Computed values

TiTaNb2Ir8 (R3m) by r2SCAN -> average DOS within approximately ±0.4 eV of the Fermi level 0.970 states/eV per atom